First-principles data

[rSCAN] HfZr2W3N6 (space group P3, #143): density of states within about 0.4 eV of the Fermi level = 0.155 states/eV per atom
[DFT (PBEsol)] Hf2NbTi3C6 (space group C2/m, #12), neutral C vacancy defect (Vac_C) (next to 2 Hf, 1 Nb and 3 Ti), 24-site supercell: density of states within about 0.4 eV of the Fermi level = 0.267 states/eV per atom
[DFT (PBE)] BaSrCa8 (space group P4/m) (remark: doubtful: the average over energy may be far from the value at the Fermi level itself, and can even change the other way): density of states within about 0.4 eV of the Fermi level = 1.273 states/eV per atom
[DFT (PBEsol)] Al8C3N4 (space group R-3m, #166), neutral N vacancy defect (Vac_N) (site 2 of 2), 45-site supercell: density of states within about 0.4 eV of the Fermi level = 0.062 states/eV per atom
[DFT (PBE)] TaWMo2 (space group Cmm2, #35), Ti substituting for Ta (Ti_Ta), Ti doping level: 25%: density of states within about 0.4 eV of the Fermi level = 0.592 states/eV per atom
[DFT (r2SCAN)] potarite (PdHg), Ga substituting for Hg (Ga_Hg), 1 in every 16 substituted: density of states within about 0.4 eV of the Fermi level = 0.317 states/eV per atom
[DFT (r2SCAN)] LaAuSn (space group P63mc, #186), +1.2% biaxial strain in the (0001) plane: density of states within about 0.4 eV of the Fermi level = 0.168 states/eV per atom
[DFT (r2SCAN)] In2AlN2As (space group Pm, #6), Zn substituting for Al (Zn_Al) (site 1 of 2), 1 in every 4 substituted: density of states within about 0.4 eV of the Fermi level = 0.077 states/eV per atom
[DFT (PBEsol)] TiSb2 (space group I4/mcm), neutral Sb vacancy, 24-atom cell: density of states within about 0.4 eV of the Fermi level = 0.595 states/eV per atom
[DFT (PBE)] Ta5Ge3 (space group Fmmm, #69), neutral Ta vacancy defect (Vac_Ta) (11-fold site), 32-site supercell (remark: doubtful: the average over energy may be far from the value at the Fermi level itself, and can even change the other way): density of states within about 0.4 eV of the Fermi level = 0.371 states/eV per atom
[DFT (PBE)] VN (space group P63/mmc), neutral V vacancy (site 1 of 2), 32-atom cell: density of states within about 0.4 eV of the Fermi level = 0.553 states/eV per atom
[WC] B2 YAu (space group Pm-3m): density of states within about 0.4 eV of the Fermi level = 0.681 states/eV per atom